According to HSE06-D3(BJ)//r2SCAN+rVV10, the reaction O-Zr(C5H5)(OH)2* + H2O → O-Zr(OH)3* + CpH (co-reactant's ligand exchange; following O-H* + ZrCp(NMe2)3 → O-Zr(C5H5)(NMe2)2* + HNMe2 and then O-Zr(C5H5)(NMe2)2* + H2O → O-Zr(C5H5)(NMe2)(OH)* + HNMe2 and then O-Zr(C5H5)(NMe2)(OH)* + H2O → O-Zr(C5H5)(OH)2* + HNMe2; the grafted Zr is bonded to one O of the surface) on α-cristobalite SiO2(101) surface with 4.9 single silanol groups/nm² (slab area 1.63 nm² per cell) has a calculated electronic gap of the thin slab model with its surface states prior to the reaction step of 5.79 eV, an E_HOMO (slab, vs. vacuum, before reaction) of -7.05 eV, a vacuum-aligned lowest empty level of the slab before the surface reaction of -1.26 eV, a calculated electronic gap of the thin slab model with its surface states in the TS structure of 4.98 eV, a calculated thin-slab Eg including surface states after reaction and desorption of any gaseous byproduct of 7.09 eV and a highest occupied orbital energy E_HOMO of the reacted slab (vacuum level at zero, any gaseous product desorbed) of -8.52 eV. According to HSE06-D3(BJ)//r2SCAN+rVV10, the etch step (*Ge)2GeH2 → the surface without it + GeH2(g) (GeH2 leaving; once the site has reacted with 1 H2) on H/Ge(100)-(2×1) with H-Ge-Ge-H dimers (supercell cross-section 1.28 nm²) (remark: its k-points omit Γ, so the gap may be too wide) has a calculated thin-slab bandgap (before the etch step, surface states included) of 1.85 eV, a HOMO level of the slab before the etch step (E_vac = 0) of -5.12 eV, a LUMO level of the slab before the etch step (E_vac = 0) of -3.27 eV, a calculated Eg (thin slab with surface states, after the step, any gaseous product desorbed) of 0.73 eV, a highest occupied orbital energy ε_HOMO of the slab relative to E_vac (post-step, any volatile product removed) of -5.23 eV and a lowest unoccupied energy level of the slab relative to vacuum after the reaction step and removal of any gaseous product of -4.50 eV. According to HSE06-D3(BJ)//r2SCAN+rVV10, the etch step (*N)2(*NH)SiF + HCl(g) → (*N)2SiClF···*NH2 (HCl adding across the Si-N back bond (to *NH)) on a-Si3N4 with 4.3 NH2/nm² and 4.3 NH/nm² (Si with F at 1.61 Å and N at 1.70, 1.78 and 1.82 Å in the initial state, 1.16 nm² per cell) (remark: one patch of a glass that a learned potential made; one site of one small amorphous model; the surface is metastable, as it has a lower form) has a calculated thin-slab bandgap (before the etch step, surface states included) of 4.58 eV, a HOMO level of the slab before the etch step (E_vac = 0) of -5.38 eV and a LUMO level of the slab before the etch step (E_vac = 0) of -0.80 eV. At the HSE06-D3(BJ)//r2SCAN+rVV10 level, the etch step (*Si)(*SiH)2SiBr + HBr(g) → (*SiH)2SiBr2 + *SiH (HBr breaking the Si-Si back bond) on H-terminated Si(110) (one H per surface Si atom) (supercell cross-section 1.25 nm²) (remark: its k-points omit Γ, so the gap may be too wide) shows a calculated thin-slab bandgap (before the etch step, surface states included) of 2.51 eV, a HOMO level of the slab before the etch step (E_vac = 0) of -5.71 eV, a LUMO level of the slab before the etch step (E_vac = 0) of -3.20 eV, a calculated thin-slab bandgap (transition state, surface states included) of 1.99 eV and a calculated electronic gap of the thin slab model with surface-bound products, counting surface states of 2.54 eV.